First-principles data

1. amorphous GaZnO_x (Ga/Zn = 1/2), O atom (bonded to 2 Ga and 2 Zn at 1.87 to 2.10 Å), melt-quench model no. 7, without defects: LAK on r2SCAN geometries (remark: such values missed their lab check; a learned potential made the glass) ¹⁷O C_Q -2.52 MHz
2. (101)-oriented TiO₂/ZrO₂ superlattice in the rutile structure, 1 and 3 cation planes in turn, stress-free, space group Pc, the ideal rutile cell's axes, single domain at 0 K and fixed strain: LDA (remark: the same calculation in r2SCAN+rVV10 missed its lab check; the cell is polar, so this may be a frozen ferroelectric's response; undoped rutile TiO2 comes out much too soft) ⟨ε_s⟩ 41.5, out-of-plane static dielectric constant 41.4, static ε_r (E ∥ a) 38.4, zero-frequency dielectric constant for E ∥ b 46.1, static dielectric tensor component ε_cc 40.1
3. monolayer CuBiP₂S₆ in the CuInP₂S₆ structure, undistorted form, lattice and atoms fully relaxed: r2SCAN+rVV10 (remark: not checked against measurements) energy difference ΔE vs. the polar structure 245.87 meV per 10-atom cell
4. Ti at the Σ9 (114)[1-10] symmetric tilt grain boundary in fcc Ir, substituting for Ir, 3.19 solute atoms per nm²: LAK + Landauer transport (remark: the same calculation in r2SCAN missed its lab check on pure metals' clean boundaries; a lower structure may exist; may not be converged) solute contribution to the specific grain boundary resistance 0.199 fΩ m², resistance–area product (RA) 0.769 fΩ m², average reflection probability R 60.8 %, areal Landauer conductance 0.7909 ×10¹⁵ S/m²
5. reaction Ru(cymene)(chd)* → Ru(cyclo[C(CH(CH2)(CH3))CHCHC(CH3)CHCH])(chd)* + H* on Ru(10-15) precovered with 11.8 H per nm², 1.69 nm² cell, chd: 1,3-cyclohexadiene, cymene: p-cymene: r2SCAN+rVV10//rev-vdW-DF2 (remark: the same calculation in rev-vdW-DF2 missed its lab check on clean surfaces' barriers; the barrier may be far too high, as the path may not begin at the reactant's lowest pose) saddle-point energy with respect to the gaseous reactant -2.97 eV, ΔE_TS relative to the clean surface (gas-phase reference for both) 2.78 eV
6. BCl3 adsorbed on chlorinated α-Al2O3(0001), with 5.1 terminal Cl and 5.1 bridging OH per nm², coverage 0.73 per nm², intact: RPBE-D3//r2SCAN+rVV10 (remark: not checked against measurements) adsorption energy E_ads (negative = exothermic) -0.21 eV
7. gaseous ReCl2, name: rhenium dichloride: binary-encounter-Bethe (BEB) theory on G0W0 levels//ωB97X-D3(BJ) (remark: not checked against measurements) peak electron-impact total ionization cross section (TICS) 12.8 Å², electron energy at the peak of the ionisation cross section 67 eV
8. clean monoclinic ZrO₂(001) surface, surface Zr atom (bonded to 6 O, and to Cl of the adsorbate; 1.1 Å below the adsorbate-free surface's top heavy atom) beside reacted SiMe3Cl (split into C3H9Si (on O) and Cl (on Zr)), adsorption density 0.93 nm⁻²: PBEsol ΔSCF on r2SCAN+rVV10 geometries (remark: its lab check passed, but had no case like this; the surface is metastable, as it has a lower form; other products may be lower; less sure for a transition metal in a compound) Zr 3d5/2 relative binding energy (substrate line set to zero) -0.12 eV
9. clean (110)-oriented GaAs surface, reaction PH2C(CH3)3(g) → PHC(CH3)3* + H* (dissociative adsorption; PHC(CH3)3 goes to the Ga atom and H to the As atom) at two bonded surface atoms (bare Ga and bare As), lateral cell area of 1.35 nm²: r2SCAN+rVV10 transition-state Bader charge of the reacting As atom -0.59 e, transition-state Bader charge of the reacting Ga atom 0.74 e, transition-state Bader charge of the reacting P atom 0.68 e, transition-state Bader charge of the reacting H atom -0.01 e
10. wurtzite GaN alloyed with Be and Sn at 8.33% and 8.33% of the cation sites, respectively, unstressed, one Ga₄₀Be₄Sn₄N₄₈ SQS, uniform polarity inversion across the flat-layer hexagonal state: HSE06 on r2SCAN+rVV10 geometries theoretical E_gap (at the transition state) 2.32 eV
11. the reaction Rh(acac)3* → Rh(acac)2* + acac* on Rh(111) precovered with 5.7 CO per nm², 1.57 nm² cell, acac: acetylacetonate: rev-vdW-DF2 (remark: this method missed its lab check on clean surfaces' barriers; the saddle has no imaginary mode on a rigid slab; DFT didn't follow the whole path) transition-state energy relative to the adsorbed reactant 1.42 eV
12. vapor-phase conversion of RhCl(CO)₂ and GeH₃ into Rh(CO)₂ and GeH₃Cl by an abstraction mechanism: ωB97X-D3(BJ) length of the reacting Rh–Cl bond in the first reactant 2.24 Å, Mayer's bond order for the reacting rhodium-chlorine bond in the first-listed reactant 0.84, q(Rh) (Hirshfeld, reactant 1) 0.27 e
13. hydroxylated hexagonal La₂O₃(0001) at a coverage of 10.0 OH per nm², reaction O-Zr(C5H5)(NMe2)2* + H2O → O-Zr(C5H5)(NMe2)(OH)* + HNMe2 (co-reactant's ligand exchange; following O-H* + ZrCp(NMe2)3 → O-Zr(C5H5)(NMe2)2* + HNMe2; the grafted Zr is bonded to one O and one OH of the surface), lateral cell area of 1.20 nm²: r2SCAN+rVV10 (remark: not checked against measurements) adsorption energy prior to reaction, negative for binding -0.88 eV, reaction energy with both reactants and products at infinite separation -0.95 eV, pre-desorption reaction energy, from separated reactants to adsorbed products -1.12 eV, desorption energy of the gaseous product 0.17 eV
14. one additional S atom incorporated in an amorphous Ti₃₅Si₂₂N₄₃ matrix, mean of per-cell values, not corrected for tunneling: RPBE + harmonic transition-state theory on rescaled r2SCAN geometries and vibrations (remark: not checked against measurements; a site's energy may be too low, if the glass itself settled; a most stable site has a host atom moved to another place, and a lower one may have been missed; mostly host atoms move at a saddle, so the prefactor is poor; the glass itself settled at a site, which makes this unsure; the glass itself settled at a saddle, which makes this unsure; for H in metallic glasses such barriers are mostly above the measured ones; a learned potential made the glass; may be off by several orders of magnitude) base-10 logarithm of the diffusivity in m²/s at 25 °C -61.3, base-10 logarithm of the diffusivity in m²/s at 100 °C -50.4, base-10 logarithm of the diffusivity in m²/s at 400 °C -31.1
15. (101)-oriented alpha-cristobalite SiO₂ with 4.9 Q3 Si-OH surface sites per nm², band of the O-H stretch of weakly hydrogen-bonded OH bonded to Si (the lower in wavenumber of 2 such; one mode per cell) at the reacting site before the step O-H* + GaMe3 → O-GaMe2* + CH4, A_cell = 1.6 nm²: rev-vdW-DF2 average length of the bonds undergoing the stretching vibration 0.981 Å
16. monoclinic hafnium oxide in P2₁/c, monoclinic, Os-for-Hf substitution, q = -3, S = 1/2, approximately C1 symmetry: HSE06 (remark: this charge is never the stable one) N↑ − N↓ summed over all Hf atoms -0.04 electrons, N↑ − N↓ summed over all O atoms 0.15 electrons, N↑ − N↓ summed over all Os atoms 0.89 electrons
17. amorphous oxide with a metal composition of In:Ga:Zn = 1:1:4, In atom (bonded to 5 O; to 4 O without the defect; 3.39 Å from the defect) at an O vacancy (charge +2; the missing O was bonded to 1 In and 2 Zn; nearest metals Zn at 1.9 Å, Zn at 2.2 Å, Zn at 2.6 Å, In at 3.0 Å and In at 3.4 Å): r2SCAN (remark: such values missed their lab check, which had only other elements; a learned potential made the glass) ¹¹⁵In nuclear quadrupole coupling constant (C_Q) 267 MHz, η (EFG) 0.40
18. luzonite-type AlGa₃As₄, Ru-for-Ga substitution, chemically ordered alloy: DD-RSH-CAM luminescence band width at 300 K for capture of a hole by the defect with charge -1 0.26 eV
19. MoBr₄* dissociation to MoBr₃* + Br* over Br-precovered (6.5 nm⁻²), Si-terminated tetragonal MoSi₂(112), lateral cell area: 1.24 nm²: RPBE//rev-vdW-DF2 (remark: the layer has a lower arrangement that the search missed; the saddle has no imaginary mode on a rigid slab; the surface itself rearranges; the layer rearranges into a higher form than its reference, and a lower one may exist; getting through the layer probably has a higher barrier; it binds differently on the clean surface) ΔE_TS relative to the clean surface (gas-phase reference for both) 5.72 eV
20. amorphous In-Ga-Zn oxide (In:Ga:Zn = 3:1:1), In atom (bonded to 7 O; 3.98 Å from the defect) at an O vacancy holding one H (charge -1; as H on metal; the missing O was bonded to 2 In and 2 Zn; nearest metals Zn at 1.9 Å, In at 2.2 Å, In at 2.3 Å, Zn at 2.3 Å and Zn at 3.0 Å): HSE06 on r2SCAN geometries (remark: such values missed their lab check, which had only other elements; a learned potential made the glass; it may ionize in a larger cell; metals trap two of the electrons, and in HSE06 such forms are almost never as stable as charge +1; the sign means little, as η is near 1) ¹¹⁵In nuclear quadrupole coupling constant (C_Q) -153 MHz
21. oxygen vacancy with F added, close to the interface between Al₂O₃ and 4H-SiC(0001), depth 0.8 Å from interface 1 into amorphous Al₂O₃, 4H-SiC Si face (0001): HSE06 (remark: one site in one model; a lower structure may be missing; not checked against measurements) F binding energy E_b (vs. free atom, positive = bound, E_F at the 4H-SiC VBM) 5.48 eV
22. SnF4(001), ligand transfer F* + GeCl4 → Cl* + GeFCl3, which hands Cl to a top Sn atom (originally bonded to 6 F), 1.65 nm² cell: HSE06-D3(BJ)//r2SCAN+rVV10 (remark: not checked against measurements) pre-reaction adsorption energy, negative for a bound state -0.36 eV, energy of the separated products relative to the separated reactants -0.26 eV, energy of the adsorbed product state with respect to the separated reactants -0.72 eV, product desorption energy 0.47 eV
23. SiHCl₃* → SiHCl₂* + Cl* over Si-terminated Mo₃Si(110) in the presence of 3.7 PF₃ per nm², lateral cell area: 1.35 nm²: rev-vdW-DF2 (remark: a lower path, on which other bonds change too, may exist) TS Cl···Si distance (bond cleavage) 2.28 Å, imaginary frequency of the transition state (magnitude, rigid slab) 78 cm^-1, Bader charge on the adsorbate in the transition state (net) -0.24 e, ZPE difference between transition state and initial state -0.03 eV
24. hydroxylated wurtzite ZnO(0001) (5.6 bridging OH/nm²), N atom (in NH2; bonded to 2 H, and to 2 Zn of the surface) of the adsorbed product of the step OH* + NH3 → NH2* + H2O, adsorption density 0.92 nm⁻²: PBEsol ΔSCF on r2SCAN+rVV10 geometries (remark: the slab has an unscreened polarization field; the slab's own field lowers the top's lines by roughly 0.2 eV against the substrate's; the product may have lower forms) E_B(N 1s) (adsorbate-free surface E_vac = 0, calibrated to one experimental line) 401.35 eV